DFT results

Q: What does harmonic transition-state theory on r²SCAN+rVV10//rev-vdW-DF2 give for the reaction HCOOH* → CHOH* + O* on Mo(321) precovered with 5.4 I per nm² (1.11 nm² cell) (remark: the same calculation in rev-vdW-DF2 missed its lab check on clean surfaces' barriers; the layer rearranges into a higher form than its reference, and a lower one may exist; any barrier to entering the layer is left out)?
A: The log₁₀ of the reaction probability per gas-surface collision at 300 °C, without blocking by the layer is -0.4.

Q: What does harmonic transition-state theory on RPBE//rev-vdW-DF2 give for the surface reaction Ru(dmbd)(CO)3* -> Ru(CH3C(CH)C(CH2)CH3)(CO)3* + H* over the (0001) facet of Ru precovered with 3.8 CO per nm² (1.59 nm² cell, dmbd: 2,3-dimethylbutadiene) (remark: a ligand is bound by another atom than usual; an adsorbed state may be short-lived; may be too fast, as any rise to the separated fragments isn't counted)?
A: The log10 of the forward rate coefficient in s⁻¹ at 200 °C is 9.9, the log10 of the forward rate coefficient in s⁻¹ at 300 °C is 10.5 and the log10 of the forward rate coefficient in s⁻¹ at 400 °C is 10.9.

Task: estimate the harmonic transition-state theory on optB88-vdW//rev-vdW-DF2 result for the reaction NH3* + O* → NH2* + OH* on Si-terminated ZrSi2(021) (axes c < a < b) (remark: the same calculation in rev-vdW-DF2 missed its lab check on barriers).
Answer: log₁₀(k1/s⁻¹), forward step, per site with θ = 1 for each adsorbed reactant, T = 200 °C 6.5, log₁₀(k1/s⁻¹), forward step, per site with θ = 1 for each adsorbed reactant, T = 300 °C 7.5, log₁₀(k1/s⁻¹), forward step, per site with θ = 1 for each adsorbed reactant, T = 400 °C 8.2 and base-10 logarithm of the per-site reverse rate constant in s⁻¹ at 300 °C and unit coverages 4.3

Task: estimate the transition-state theory on HSE06-D3(BJ)//r²SCAN+rVV10 result for the reaction AsHC(CH3)3* → AsH* + H* + CH2C(CH3)2(g) (β-hydride elimination; the group's β H atom goes to a surface Ge atom that is two bonds from its site) at the two atoms of one dimer (Ge-AsHC(CH3)3 and Ge-H) on otherwise unpassivated Ge(001)-(2×1) (2.56 nm² surface cell) (remark: not checked against measurements; a lower path may exist).
Answer: log10(k/s⁻¹) at 300 °C -7.9, log10(k/s⁻¹) at 400 °C -4.7 and log10(k/s⁻¹) at 500 °C -2.4

Task: estimate the rev-vdW-DF2 result for atomic H adsorbed on Al/Ni-terminated NiAl(110) precovered with 6.4 O per nm² (0.94 nm² cell) (remark: the search may have missed a lower arrangement of the layer).
Answer: shortest interfacial H–Ni bond, adsorbate H to surface Ni 1.70 Å and shortest interfacial H–Al bond, adsorbate H to surface Al 2.03 Å

Q: What does LAK on r²SCAN geometries give for an O atom (bonded to 1 Ga and 3 Zn; 3.45 Å from the defect) at an O vacancy holding one H (charge -1; as H on metal; the missing O was bonded to 4 Zn; nearest metals Zn at 1.6 Å, Zn at 1.8 Å, Zn at 2.1 Å, Zn at 2.3 Å and Zn at 3.1 Å) in amorphous ternary oxide containing gallium and zinc in a mole ratio of 1 to 5 (remark: such values missed their lab check; a learned potential made the glass; it may ionize in a larger cell; metals trap two of the electrons, and in HSE06 such forms are almost never as stable as charge +1)?
A: The nuclear quadrupole coupling constant C_Q of ¹⁷O is 3.18 MHz.

Task: estimate the r²SCAN+rVV10 with PBEsol's Born charges and ε∞ result for SrHfO3 perovskite with 1 W on Hf sites and 1 strontium vacancy per 8 f.u. (most stable configuration found, fully relaxed, P1 symmetry, pseudocubic a ≤ b ≤ c, clamped single-domain values at 0 K) (remark: this method missed its lab check; the cell is polar, so this may be a frozen ferroelectric's response).
Answer: smallest eigenvalue of the static dielectric tensor 30.5, second-largest principal static dielectric constant 38.3 and maximum principal static relative permittivity 39.6

Q: What does HSE06 on r²SCAN geometries give for an In atom (bonded to 5 O; to 6 O without the defect; 2.60 Å from the defect) at an O vacancy with one H 3.4 Å away (charge -1; as H on metal; the missing O was bonded to 2 In, 1 Ga and 1 Zn; the metals nearest to the vacant site are In at 1.5 Å, In at 1.8 Å, In at 2.6 Å, In at 2.8 Å and Ga at 3.4 Å) in amorphous In-Ga-Zn oxide (In:Ga:Zn = 2:3:1) (remark: such values missed their lab check, which had only other elements; a learned potential made the glass; metals trap two of the electrons, and in HSE06 such forms are almost never as stable as charge +1)?
A: The ¹¹⁵In quadrupolar coupling constant C_Q is 178 MHz.

Q: What does RPBE//rev-vdW-DF2 give for TaF5* → TaF4* + F* on I-precovered, Al-terminated Al3Ta(110) (2.9 I/nm²) (surface cell area 1.4 nm²) (remark: an adsorbed state may be short-lived)?
A: The activation barrier relative to the adsorbed reactant is 0.04 eV.

Task: estimate the LDA on r²SCAN+rVV10 geometries result for a free-standing (111) slab of polar orthorhombic (Pca21) Hf0.5Zr0.5O2 with 6 cation layers (polar axis ∥ c, Hf–Zr alternating planes, 1×2 cell, 2(OH⁻ on +P face + H⁺ on −P face), 2 Y on Hf and 1 V_O per 91 Å² cell, dopants at the +P surface, in its outermost cation layer) (remark: the same calculation in r2SCAN+rVV10 missed its lab check; includes a lasting rearrangement of the host).
Answer: dopant segregation energy E_seg referenced to the film's middle layers (negative when segregation is favoured) -1.728 eV per Y

Q: What does HSE06 on r²SCAN+rVV10 geometries give for cerium-doped zinc blende Zn0.67Mg0.33O, 4.17% of cation sites, with vacancy compensation on 4.17% of cation sites (cell and ions relaxed to zero stress, single Zn28Mg16Ce2O48 SQS cell) (remark: not checked against measurements)?
A: The highest occupied level relative to that of the wurtzite phase, aligned at the anions is 0.27 eV and the CBM relative to wurtzite CBM (aligned at the anions) is -0.46 eV.

Q: What does HSE06 ΔSCF on r²SCAN+rVV10 geometries give for a surface Al atom (bonded to 3 N, and to N of the adsorbate; 1.7 Å below the adsorbate-free surface's top heavy atom) beside intact adsorbed pyridine on AlN(0001) with 3/4 ML of F (1 ML = one per top-layer Al atom) (adsorbed at an areal density of 1.00/nm²) (remark: its lab check passed, but had no case like this; the slab has an unscreened polarization field; the slab's own field lowers the top's lines by roughly 0.55 eV against the substrate's; a bond of the surface opens)?
A: The Al 2p3/2 CLS relative to the substrate component is 0.02 eV.